DFT results

orthorhombic BaMgS₂ (Cmcm, orthorhombic) by r²SCAN+rVV10 => electron occupation of the 5p subshell per barium atom 6.0, centroid of the occupied Ba 5p PDOS (E_VBM = 0) -11.89 eV, electron occupation of the 3p subshell per sulfur atom 5.5, centroid of the occupied S 3p PDOS (E_VBM = 0) -1.47 eV
MgPt5As (P4/mmm) by DFT-r2SCAN => electron occupation of the 5d subshell per platinum atom 9.0, centroid of the occupied Pt 5d PDOS (EF = 0) -3.17 eV, electron occupation of the 4s subshell per arsenic atom 1.6, centroid of the occupied As 4s PDOS (EF = 0) -12.56 eV, electron occupation of the 4p subshell per arsenic atom 3.5, centroid of the occupied As 4p PDOS (EF = 0) -5.46 eV
tetragonal LaPd₄S₂ (P4₂/mnm, tetragonal) by DFT-r2SCAN => mean Bader basin volume V_Bader of La 20.6 Å^3, mean Bader basin volume V_Bader of Pd 16.2 Å^3, mean Bader basin volume V_Bader of S 17.1 Å^3
monoclinic Rb₃TlTh₂S₆ (C2/m, monoclinic) by r²SCAN+rVV10 => ΔE(VB1–VB2) 0.62 eV
tetragonal LaCeHgO₂ (I4mm, tetragonal) by DFT-r2SCAN => wavelength of the reflectance dip 490 nm, dip reflectivity R_dip 20 %
MnPd9Te2 (P4/mmm) by DFT-r2SCAN => electron occupation of the 5p subshell per tellurium atom 3.8, centroid of the occupied Te 5p PDOS (EF = 0) -5.43 eV
Sr2Cu5Ge3 (Ibam) by DFT-r2SCAN => mean Bader basin volume V_Bader of Sr 17.8 Å^3, mean Bader basin volume V_Bader of Cu 16.3 Å^3, mean Bader basin volume V_Bader of Ge 21.3 Å^3
KFeHBP2O9 (P-1) by r²SCAN+U => volume 11 Å3/atom
monoclinic CoPtTe₄ (C2/m, monoclinic) by r²SCAN+rVV10 => electron occupation of the 5p subshell per tellurium atom 4.1, centroid of the occupied Te 5p PDOS (EF = 0) -3.48 eV
tetragonal La₃Mg₂Zn (P4/mmm, tetragonal) by DFT-r2SCAN => CIE L* 81, CIE 1976 a* coordinate 1, color parameter b* -1, CIELAB chroma C* 2
rhombohedral PdRhTe₆ (R3̄, rhombohedral) by r²SCAN+rVV10 => volume-normalized absorption cross section of a small nanosphere in water (400–700 nm) 12 μm²/μm³, volume-normalized absorption cross section of a small nanosphere in water (700–1350 nm) 3.2 μm²/μm³
rhombohedral Co₃Al₄ (R3̄m, rhombohedral) by DFT-r2SCAN => volume-normalized absorption cross section of a small nanosphere in water (400–700 nm) 14 μm²/μm³, volume-normalized absorption cross section of a small nanosphere in water (700–1350 nm) 7.8 μm²/μm³
BaSrAuGe3 (Fmmm) by DFT-r2SCAN => shortest Ge–Ge bond length 2.46 Å, dNN(Au–Ge) 2.53 Å, dNN(Sr–Ge) 3.44 Å, dNN(Ba–Ge) 3.50 Å
cubic Rb₄CaCd₃Cl₁₂ (Im3̄m, cubic) by DFT-HSE06 => calculated Eg (with SOC) 4.17 eV
tetragonal SrCa₂BiN (P4/mmm, tetragonal) by r²SCAN+rVV10 => mean Bader basin volume V_Bader of Sr 19.0 Å^3, mean Bader basin volume V_Bader of Ca 14.9 Å^3, mean Bader basin volume V_Bader of Bi 54.4 Å^3, mean Bader basin volume V_Bader of N 20.8 Å^3
tetragonal Ni₆InTe₂ (I4mm, tetragonal) by DFT-r2SCAN => plasma energy ħω_p 2.68 eV, rms band velocity at the Fermi level 2.92 ×10⁵ m/s, ρλ 21.3 ×10⁻¹⁶ Ω m², lowest Drude plasma frequency 1.58 eV, highest plasma frequency ωp in any direction 3.08 eV, resistivity–mean free path product along the best axis 16.0 ×10⁻¹⁶ Ω m²
trigonal CoRh₅ (P3̄m1, trigonal) by DFT-r2SCAN => formation energy from the elements 0.0 eV per atom
tetragonal Cs₂Mg₂BiSb (P4mm, tetragonal) by r²SCAN+rVV10 => ΔE(VB1–VB2) 0.00 eV
orthorhombic HoPdSn (Pnma, orthorhombic) by DFT-r2SCAN => palladium electric field gradient (Vzz) 4.70 ×10²¹ V/m², EFG asymmetry (Pd) 0.26, Pd NQCC (absolute value) 75.0 MHz, Pd NQR frequency ν_NQR (highest line) 22.2 MHz, tin electric field gradient (Vzz) 11.8 ×10²¹ V/m², EFG asymmetry (Sn) 0.01
spinel Y₂MgS₄ by DFT-HSE06 => calculated lowest direct bandgap 2.78 eV, calculated Eg (with SOC) 2.75 eV [lab value: Y2MgS4 (monoclinic): band gap = 2.38 eV]
monoclinic Sr₂Sb₂O₂S₃ (C2/m, monoclinic) by r²SCAN shifted to the HSE06 gap => n (λ = 589 nm, E at 3° to c) 2.24, principal refractive index at 589 nm (axis close to the bc-plane normal) 3.69, nb(589 nm) 4.01
wolframite-type NaScW₂O₈ by DFT-r2SCAN => ΔE(VB1–VB2) 0.00 eV
Sc4MgPdAl2 (R-3m) by DFT-r2SCAN => imaginary dielectric function ε2 (interband only) at 3 eV 9.1, imaginary dielectric function ε2 (interband only) at 5 eV 9.2
orthorhombic Y₅Sn₂Si₂ (Cmce, orthorhombic) by DFT-r2SCAN => mean Bader basin volume V_Bader of Y 17.4 Å^3, mean Bader basin volume V_Bader of Sn 41.8 Å^3, mean Bader basin volume V_Bader of Si 32.1 Å^3